Task: estimate the DFT-r2SCAN result for La2CoNi3 in R-3m.
Answer: plasma frequency 2.82 eV, rms Fermi velocity 2.79 ×10⁵ m/s, resistivity times mean free path 18.6 ×10⁻¹⁶ Ω m², lowest plasma frequency 2.79 eV, highest plasma frequency 2.87 eV and resistivity times mean free path along best axis 17.7 ×10⁻¹⁶ Ω m²

Task: estimate the DFT-r2SCAN result for Ba2NiSn6 in P-3m1.
Answer: quadrupole coupling size (Ni) 9.09 MHz, highest NQR line (Ni) 4.54 MHz, field gradient Vzz (Sn) -8.86 ×10²¹ V/m² and field gradient's asymmetry (Sn) 0.22

Task: estimate the DFT-r2SCAN result for TiMnCo2 in P4/mmm.
Answer: site moments (Ti) -0.63 μB, site moments (Mn) 3.37 μB and site moments (Co) 1.37 μB

Task: estimate the r²SCAN+rVV10 result for C18H18Eu2N2O22 in P-1.
Answer: site moments (Eu) 5.97 μB

Q: What does DFT-r2SCAN give for Au7Bi2 in R-3m?
A: The plasma frequency is 2.49 eV, the rms Fermi velocity is 5.30 ×10⁵ m/s, the resistivity times mean free path is 44.0 ×10⁻¹⁶ Ω m², the lowest plasma frequency is 2.47 eV, the highest plasma frequency is 2.51 eV and the resistivity times mean free path along best axis is 42.9 ×10⁻¹⁶ Ω m².

Q: What does r²SCAN shifted to the HSE06 gap + SOC give for CaAuScTe3 in P21/m?
A: The calculated onset above band gap is 0.10 eV, the onset of direct absorption at 10 per μm is 1.90 eV, the direct absorption at 589 nm is 17 per μm and the efficiency of an ideal solar cell 0.5 μm thick by direct absorption is 10.6 %.

Q: What does DFT-r2SCAN give for Y2Fe2Rh2IrB4 in Fmmm?
A: The plasma frequency is 2.46 eV, the rms Fermi velocity is 2.82 ×10⁵ m/s, the resistivity times mean free path is 26.2 ×10⁻¹⁶ Ω m², the lowest plasma frequency is 2.09 eV, the highest plasma frequency is 3.01 eV and the resistivity times mean free path along best axis is 16.9 ×10⁻¹⁶ Ω m².

Task: estimate the r²SCAN + SOC result for C8H14O4 in P2_1/c.
Answer: valence spin splitting 0.00 meV, valence spin splitting coefficient α 0.00 eV Å, conduction spin splitting 0.00 meV and conduction spin splitting coefficient α 0.00 eV Å

Task: estimate the DFT-r2SCAN result for SrPdCu in P-6m2 (remark: metallic, and in good metals electrons carry most of the heat).
Answer: bulk over shear modulus 2.39, longitudinal sound speed 3.88 km/s, transverse sound speed 2.01 km/s, mean sound speed 2.25 km/s, Debye temperature 237 K and minimum lattice thermal conductivity 0.55 W/(m K)

Task: estimate the DFT-HSE06 result for GaPTeS3 in P1.
Answer: calculated least direct gap 2.54 eV, calculated band gap with spin-orbit coupling 2.18 eV and calculated least direct gap with spin-orbit coupling 2.53 eV

Task: estimate the DFT-r2SCAN result for Y2Rh12Si7 in P-3 (remark: metallic, and in good metals electrons carry most of the heat).
Answer: bulk over shear modulus 2.20, longitudinal sound speed 6.20 km/s, transverse sound speed 3.30 km/s, mean sound speed 3.69 km/s, Debye temperature 448 K and minimum lattice thermal conductivity 1.2 W/(m K)

Q: What does r²SCAN shifted to the HSE06 gap give for TlNpO4 in C2/c?
A: The refractive index at 589 nm (at 37° from c) is 2.19, the refractive index at 589 nm (along b) is 2.35 and the refractive index at 589 nm (at 20° from a) is 2.42.

Q: What does DFT-r2SCAN give for BaNiSi in Pnma?
A: The elastic constant (C11) is 70.4 GPa, the elastic constant (C12) is 16.0 GPa, the elastic constant (C13) is 34.3 GPa, the elastic constant (C22) is 167 GPa, the elastic constant (C23) is 17.8 GPa and the elastic constant (C33) is 78.6 GPa.

Q: What does DFT-r2SCAN give for Ir2FeGa in P4/mmm?
A: The site moments (Ir) is 0.53 μB and the site moments (Fe) is 3.39 μB.

Task: estimate the DFT-r2SCAN result for TaVMn2 in P4/mmm.
Answer: unscreened plasma energy of free electrons 4.18 eV, least unscreened plasma energy over polarisations 4.06 eV, lowest plasmon 11.43 eV, sunlight absorbed by an opaque piece 39 %, daylight through a 10 nm film 10 % and width of hyperbolic range 0.00 eV

Task: estimate the DFT-r2SCAN result for Ba2AuIn7 in P4mm.
Answer: unscreened plasma energy of free electrons 4.42 eV, least unscreened plasma energy over polarisations 3.11 eV, lowest plasmon 10.46 eV, plasmonic quality −ε1/ε2 at 633 nm 0.18, sunlight absorbed by an opaque piece 38 % and daylight through a 10 nm film 21 %